First-principles data

KAgInCl6 (C2, monoclinic) / r2SCAN+SOC (remark: doubtful: it includes the strain energy of another functional's geometry) / E_f: -1.29 eV/atom
Sc10Sn3Sb3 (P-62m, hexagonal), neutral V_Sb center, 32-atom simulation cell / HSE06 / near-Fermi-level density of states (DOS, window half-width ≈ 0.4 eV): 0.647 states/eV per atom
Tl2ZnF4 (I4/mmm), (001) surface, 20.7 Å film / WC / calculated energy band gap: 3.59 eV
MgY2Pd3Al4 (P-4m2, tetragonal), neutral V_Al center (site 3 of 3), 30-atom supercell, referenced to the pure elements / HSE06 (remark: doubtful: it includes the strain energy of another functional's geometry) / formation enthalpy: 0.59 eV
Pd8Al, thin (001)-oriented layer, around 8 angstroms thick, outermost aluminum swapped out for gallium / optPBE-vdW / near-Fermi-level density of states (DOS, window half-width ≈ 0.2 eV): 1.208 states/eV per atom
Fr5HF4 (I4/m, tetragonal) / TASK / electron band mass: 0.59 m_e
WPt8 (I4/mmm, tetragonal) / r²SCAN / E_f: -0.21 eV/atom
GeSnSeTe (Cm, monoclinic) / PBEsol (remark: doubtful: the gap is so narrow that the bands may be inverted) / electron band mass: 0.11 m_e
HfZrSe2Te2 (Pm, monoclinic), neutral V_Te center (site 1 of 4), 24-atom simulation cell / r2SCAN+D3(BJ) / average outward displacement of the defect's nearest neighbors: 0.312 Å / max. displacement of host atoms: 0.426 Å
La2PtN2 (I4/mmm, tetragonal), (110) surface plane, 10.5 Å thin film / PBEsol / surface energy: 0.82 J/m2
Pt7Au2 (P-31m), (10-10) surface, 8.4 Å film / r²SCAN / avg. NN distance r_NN: 2.690 Å / separation of the film's two opposite outermost atomic planes: 7.206 Å / shortest interatomic distance d_min: 2.644 Å
WCr (Imma, orthorhombic), (001) surface plane, 17.0 Å thin film / r2SCAN+rVV10 / surface energy: 3.74 J/m2
hafnium triselenide (P21/m, monoclinic), Cr_Hf center, sublattice concentration 1/8 / PBEsol / calculated HOMO-LUMO gap: 0.159 eV
Mn2Fe4Ga2C (P4/mmm, tetragonal) / SevenNet-0 (machine-learned potential) / second-order elastic constant C44: 82.54 GPa / Poisson's ratio (Voigt–Reuss–Hill average): 0.317
stannite copper cadmium germanium selenide (I-42m, tetragonal), Au_Cu center, dopant: Au, 12.5% / HSE06 / calculated largest energy gap near the Fermi level: 0.800 eV / calculated HOMO-LUMO gap: 0.800 eV; vs experimental value: undoped Cu2CdGeSe4 (α, stannite type, I-42m): band gap 1.2 eV
BaRhPd2Ga4 (R-3m) / MACE-MPA-0 (machine-learned potential) / second-order elastic constant C44: 33.09 GPa / Poisson's ratio (Voigt–Reuss–Hill average): 0.309 / longitudinal wave velocity of the polycrystalline aggregate: 3.657 km s⁻¹ / S-wave velocity of the polycrystalline material: 1.924 km s⁻¹ / Debye temperature Θ_D from the average sound velocity: 236.4 K
Hf6MnZn5 (Immm) / SevenNet-0 (machine-learned potential) / E_f: -0.21 eV/atom
BaAgAlH6 (F-43m), neutral Al vacancy, 36-atom cell / PBEsol / near-Fermi-level density of states (DOS, window half-width ≈ 0.4 eV): 0.144 states/eV per atom
Al3AsSb2 (P63mc, hexagonal) / HSE06 / volume: 27.1 Å³/atom
Nb3ReSe8 (Cm, monoclinic) / mBEEF / near-Fermi-level density of states (DOS, window half-width ≈ 0.4 eV): 0.421 states/eV per atom / maximum site-projected spin moment: 0.000 μ_B
SnGe4SSe4 (R3m, rhombohedral) / HSE06 / lattice constant a: 3.945 Å / c: 52.89 Å / ρ_calc: 5.290 g/cc / avg. NN distance r_NN: 2.650 Å / shortest interatomic distance d_min: 2.641 Å
Co2Ni3 (I4/mmm, tetragonal), (110) surface plane, 3.4 Å thin film / r²SCAN / E_vac − E_F: 4.76 eV
WAlO4 (Cmmm, orthorhombic) / r²SCAN / near-Fermi-level density of states (DOS, window half-width ≈ 0.4 eV): 0.172 states/eV per atom
Ru2FeAl (R-3m, rhombohedral), Mn_Fe center, sublattice concentration 1/8 / PBEsol / lattice constant a: 4.174 Å / c: 10.22 Å / mean distance between the dopant and its 8 nearest neighbours: 2.556 Å / volume change per atom: 0.009 %